ωB97X-D3(BJ) run on gaseous Ta(NtBu)(NEt2)⁺, doublet, rearranged, cation of: (tert-butylimido)(diethylamido)tantalum finished: shortest Ta–N distance = 1.730 Å
detailed balance with unit sticking on rev-vdW-DF2 run on surface-bound Ru(CO)4 on aluminum-terminated RuAl(100) (remark: this method missed its lab check on binding energies) finished: log10(k_d/s⁻¹) for desorption at 200 °C = -14.6, log10(k_d/s⁻¹) for desorption at 300 °C = -9.0, log10(k_d/s⁻¹) for desorption at 400 °C = -5.1
HSE06 run on monoclinic hafnia in No. 14, point defect Cr_Hf, charge -1, spin 3/2, about C1 symmetry, nucleus: Hf with 7 O at 2.04 to 2.24 Å, 3.09 Å from the atom with the most spin (remark: hardly checked against measurements for such a metal; the isotropic part lacks core polarization) finished: ¹⁷⁷Hf principal hyperfine coupling constant (smallest in magnitude) = 5.91 MHz, ¹⁷⁷Hf principal hyperfine coupling constant (middle by magnitude) = 6.24 MHz, hafnium-177 hyperfine interaction tensor eigenvalue farthest from zero = 6.84 MHz
LDA run on a stack of MoSe2, WSe2 and WSe2 (bottom to top) in AbA BaB AcA stacking, sites lettered from the bottom, anions in capitals, strained to a common lattice (remark: not checked against measurements) finished: valence band edge referenced to the upper vacuum level = -5.181 eV, conduction band minimum relative to the top vacuum level = -4.192 eV
HSE06-D3(BJ)//r2SCAN+rVV10 run on amorphous SiO2 with 1.4 free OH per nm², etch step (*O)3Si(OH) + HF(g) + H2O(g) → (*O)3SiF + H2O(g) + H2O(g) (HF replacing OH, with H2O as the proton's relay), at the Si that starts bonded to O at 1.62, O at 1.64, O at 1.64 and O at 1.66 Å, whose 1.62 Å bond breaks, 1.45 nm² cell (remark: one patch of a glass that a learned potential made; one site of one small amorphous model; the surface is metastable, as it has a lower form) finished: theoretical electronic gap of the starting thin slab model, counting surface states = 6.90 eV, vacuum-aligned HOMO level of the starting slab = -8.95 eV, E_LUMO (slab, before reaction, vs. vacuum) = -2.05 eV
rev-vdW-DF2//r2SCAN+rVV10 run on bulk YF3 crystal in Pnma, etch reaction YF3(s) + H2(g) → YHF2(g) + HF(g) (remark: only r2SCAN+rVV10 has a lab check's verdict) finished: net reaction energy per atom removed = 6.48 eV
rev-vdW-DF2 run on a 3-atom Bi cluster on graphene, lowest form found, unreacted with the surface (remark: the same calculation in r2SCAN+rVV10 missed its lab check) finished: island binding energy per atom with respect to well-separated adatoms (> 0 if bound) = 1.71 eV, ΔE for detaching one adatom to infinite separation on the surface = 2.22 eV, per-atom atomisation energy of the adsorbed cluster into gas-phase atoms, leaving the clean slab = 1.90 eV
r2SCAN with HSE06 band edges run on α-aluminium fluoride in No. 167, point defect Cr_i, under the most favourable growth conditions for the dopant, Δμ_Cr = 0 eV relative to the elemental phase (remark: a lower state may be missing; an unsure finite-size correction; not checked against measurements) finished: formation energy at the VBM for charge state +4 = -11.50 eV, formation energy at the VBM for charge state +2 = -8.50 eV, defect formation energy with E_F halfway between the VBM and CBM = 2.01 eV